Task: estimate the RPBE result for Ti_Si at the Σ9 (221)[1-10] STGB in fluorite-type CoSi2 (0.79 solute atoms per nm²) (remark: not checked against measurements).
Answer: most-stable-site segregation energy, bulk CoSi2 same-site reference, negative when bound -1.22 eV